Calculated properties

Crystal; Symmetry; System; Theory; Remark; Result
ScNbSe₄; P2/m, No. 10; -; rev-vdW-DF2; -; frequency of the lowest Γ-point optical mode (negative values denote imaginary frequencies) -64.61 cm⁻¹
MoTe₂; -; Te-site Sb in a sheet, 12.5% Sb substitution; PBE; doubtful; vacuum work function 4.74 eV